ZrSiO4 (space group I41/amd), vacancy of Si, net spin 1 μB at charge -1 and 0 μB at charge -2, in a metastable form at charge -2 | DD-r2SCAN (remark: one charge is never the lowest (negative U)) | (−2/−1) defect level above the top of the valence band 4.49 eV | (−2/−1) defect level below the bottom of the conduction band 3.19 eV
Ru(dmbd)(CO)3 adsorbed on Ru(10-15) precovered with 1.2 dmbd per nm², 1.69 nm² cell, dmbd: 2,3-dimethylbutadiene | rev-vdW-DF2 (remark: an adsorbed state may be short-lived) | minimum Ru(ads)-Ru(surf) bond distance 2.60 Å | shortest C–Ru bond length between adsorbate and surface 2.10 Å | shortest O–Ru bond length between adsorbate and surface 2.39 Å | length of the longest C-C bond within the adsorbed species 1.52 Å | longest Ru–C bond in the adsorbed species 2.33 Å | longest C–O bond in the adsorbed species 1.28 Å
lattice diffusion of Ar in Rh | RPBE (remark: the same calculation in r2SCAN missed its lab check) | Qd, including any defect formation 2.54 eV
single Sb adatom at a type-A step edge (square microfacet) of Co(0001) | r2SCAN+rVV10 (remark: not checked against measurements) | E_ads at the step foot (vs. free atom, negative = bound) -4.670 eV
amorphous In-Ga-Zn-O (In:Ga:Zn = 1:3:2), O atom (bonded to 2 In and 2 Ga at 1.86 to 2.35 Å), pristine structure from quench run 6 | LAK on r2SCAN geometries (remark: such values missed their lab check; a learned potential made the glass) | ¹⁷O quadrupolar coupling constant C_Q -3.20 MHz
the reaction SiH3CH3* → CH3* + SiH3* on W(110) | harmonic transition-state theory on rev-vdW-DF2 (remark: this method missed its lab check on barriers; it probably has a faster way to split) | decadic logarithm of the forward rate coefficient in s⁻¹ at 200 °C 1.5 | decadic logarithm of the forward rate coefficient in s⁻¹ at 300 °C 3.5 | decadic logarithm of the forward rate coefficient in s⁻¹ at 400 °C 4.9 | log10 kb (s⁻¹ per site, unit coverages) at 300 °C 3.9 | log₁₀ of the surface reaction probability per collision from the gas phase at 300 °C 0.0
As at the Σ19 (116)[1-10] symmetric tilt grain boundary in bcc Mo, one solute atom per 0.61 nm² | GGA-PBEsol (remark: only its sign in r2SCAN was checked against measurements) | effect of solute on work of separation, per solute atom, Rice-Wang (positive = cohesion-enhancing, negative = embrittling), ground-state solute site on either fracture surface -1.36 eV
clean β-Si3N4 (0001) surface after reconstruction, one impact of a neutral 50 eV Ar atom, normal incidence, aimed 0.1 Å from the highest atom (N), path passing 0.10 Å from N at the top and 1.47 Å from Si 0.6 Å below the top, slab at 0 K | r2SCAN molecular dynamics (remark: not checked against measurements; the slab is thin for this impact; one trajectory, not a mean) | kinetic energy of the scattered Ar 3.82 eV | E_f/Ei of the scattered Ar 7.6 % | θf (scattered Ar, from normal) 16 deg | total scattering angle of reflected Ar with respect to the incident beam direction 164 deg
HBr adsorbed on hydroxylated α-Al2O3(1-102), with 4.1 terminal OH and 4.1 bridging OH per nm², coverage 0.82 per nm², reacted: split into Br (on Al) and H (on O), 1 Br-H bond opened | ωB97M-V//r2SCAN+rVV10 (remark: not checked against measurements; other products may be lower) | reactive adsorption energy from the gas (negative if exothermic) -2.09 eV
slab model of the monoclinic ZrO2 (-111) surface (P21/c, free-standing, 6 cation layers), no surface passivation, Zn incorporated on Zr sites of the second cation layer from the top, 1 per 44 Å² cell along with 1 oxygen vacancy | r2SCAN+rVV10 (remark: not checked against measurements) | effective coordination number averaged over Zn sites 5.1 | avg. bond length (Zn) 2.094 Å | mean Zn Bader charge 1.38 e | minimum distance r_min from Zn to the O vacancy site 2.17 Å | mean Δ(bond vector) far from dopants 0.07 Å
hexagonal La2O3 (space group P-3m1), Al on La's site next to Zr on La's site, charge -1, C1 symmetry | HSE06 at r2SCAN's lattice | mean Al–O distance (defect Al to 4 O neighbours) 1.790 Å
formation of SiH3(OH) and TiF(OH)(OSiH3)2 from HF and Ti(OH)(OSiH3)3 in aqueous solution, 1 M undissociated species in pure water, implicit solvent only | ωB97M-V/C-PCM//B3LYP-D4 (remark: checked against only a few measurements) | Gibbs free energy of reaction at 25 °C -25.7 kJ mol⁻¹
InF3 (01-12) surface, reaction In* + 3 F* + Hdmae(g) → In vacancy + InF2(dmae)(g) + HF(g) (dmae = 2-dimethylaminoethoxide) at a top In atom (originally bonded to 6 F), lateral cell area of 1.17 nm² | r2SCAN+rVV10 (remark: this method missed its lab check on which materials etch) | overall reaction energy per atom removed 4.17 eV
cubic ordered AlSb0.75As0.25 (space group P-43m), point defect Ag_{Al}, alloy with an ordered atomic arrangement | r2SCAN+rVV10 (remark: the spin is unsure) | number of unpaired electrons per defect of charge -1 1 | number of unpaired electrons per defect of charge -2 0.0
B1 PbSe, point defect P_{Se} | r2SCAN+rVV10 with HSE06 band edges + a hydrogenic model with r2SCAN's band mass (remark: spin-orbit coupling matters here, and is left out; this method missed its lab check) | acceptor ionization energy (−1/0) 0.00 eV | (−1/0) defect level below the bottom of the conduction band 0.72 eV
zinc-blende InP (space group F-43m), Mg on In's site next to N on P's site, charge -1, C3v symmetry, atom: the defect's N, with 1 Mg and 3 In as neighbours | r2SCAN meta-GGA | Einstein frequency along the stiffest axis (all other atoms fixed) 441 cm⁻¹ | second-highest vibrational wavenumber from the single-atom partial Hessian (all other atoms frozen) 441 cm⁻¹ | ν̃_E (softest axis, all other atoms fixed) 426 cm⁻¹
amorphous In-Ga-Zn-O (In:Ga:Zn = 1:4:1), O atom (bonded to 3 Ga; to 4 Ga without the defect; 3.37 Å from the defect) at an O vacancy holding one H (charge -1; as H on metal; the missing O was bonded to 2 Ga and 1 Zn; nearest metals Ga at 1.3 Å, Ga at 1.7 Å, Zn at 2.1 Å, Ga at 3.0 Å and Ga at 3.5 Å) | LAK on r2SCAN geometries (remark: such values missed their lab check; a learned potential made the glass; metals trap two of the electrons, and in HSE06 such forms are almost never as stable as charge +1) | ¹⁷O quadrupolar coupling constant C_Q 5.28 MHz
hydroxylated bixbyite In2O3(111), with 3.4 bridging OH per nm², reaction O-H* + ZrCl4 → O-ZrCl3* + HCl (first ligand exchange), 1.78 nm² cell | r2SCAN+rVV10 (remark: this method missed its lab check on barriers; no saddle was found) | forward barrier from the adsorbed state 2.15 eV
(101) surface of α-cristobalite SiO2 with 4.9 Q³ silanols/nm², gain peak (mostly the O-H stretch of OH bonded to Zr) in the infrared difference spectrum (after less before, reacting groups only, field normal to the surface, 20 cm-1 line width) of the step Zr-O-H* + HfCl4 → Zr-O-HfCl3* + HCl (earlier: ZrCl4 binds at O-H and loses Cl as HCl, then H2O replaces the grafted group's Cl with OH, releasing HCl (three times)), lateral cell size 1.6 nm² | r2SCAN+rVV10 (remark: such values missed their lab check in r2SCAN+rVV10; the product may have lower forms) | harmonic frequency 3845 cm⁻¹
first intermediate in the aqueous cleavage of the Si-O bond of SiF3-OAl(OH)3⁻ (a cluster model of a silicate of Al) by OH⁻, 3 further explicit waters, etchant at 1 mol/L, associative path; at this point: adduct | B3LYP-D4/C-PCM (remark: continuum solvation is poor at so high a charge) | Si–O(leaving group) distance 1.605 Å
reaction chd* → cyclo[CH2CHCHCHCHCH]* + H* on Mo/Si-terminated tetragonal MoSi2(110), chd: 1,3-cyclohexadiene | rev-vdW-DF2 (remark: not checked against measurements) | reaction energy E_rxn, non-interacting separate adsorbates 0.35 eV
hydroxylated anatase TiO2(001), with 4.7 terminal OH per nm², surface Ti atom (bonded to 5 O, and to O of the adsorbate; 1.5 Å below the adsorbate-free surface's top heavy atom) beside the adsorbed product of the step O-Ti(OtBu)3* + H2O → O-Ti(OH)(OtBu)2* + tBuOH (earlier: Ti(OtBu)4 binds at O-H and loses OtBu as tBuOH), coverage 0.78 per nm² | r2SCAN ΔSCF on r2SCAN+rVV10 geometries (remark: its lab check passed, but had no case like this; the real surface's full reconstruction is left out; its calibration, in a metal, may not carry over; the product may have lower forms; less sure for a transition metal in a compound) | Ti 2p3/2 binding energy (referenced to the vacuum level of the adsorbate-free surface, calibrated to one measured line) 463.40 eV
B_i (within the layer) in free-standing single-layer InSe | dielectric-dependent range-separated hybrid r2SCAN (remark: the defect holds the carrier little better than the perfect sheet does; such values missed their lab check) | (+1/+2) defect level above the top of the valence band 0.02 eV | (+1/+2) defect level below the bottom of the conduction band 3.16 eV | (+2/+1) charge transition level relative to the vacuum level -6.93 eV
short-circuited RuO2(100)/ZrO2(001)/RuO2(100) capacitor with O-terminated electrodes and monoclinic P21/c ZrO2, 8 cation planes thick, clamped to the polar phase's lattice, twofold axis a along the polar phase's long axis, rutile RuO2 strained to fit the film, abrupt single-domain model, at the narrower of its two interfaces | r2SCAN+rVV10 (remark: not checked against measurements; an electrode reconstructed; the film reconstructed here) | areal density of O(film)–Ru(electrode) contacts 7.5 per nm² | d_min(O_film–Ru_electrode) 1.88 Å | average O–Ru contact length (O in the film, Ru in the electrode) 2.04 Å | areal density of Zr(film)–O(electrode) contacts 10.0 per nm² | d_min(Zr_film–O_electrode) 2.09 Å | average Zr–O contact length (Zr in the film, O in the electrode) 2.24 Å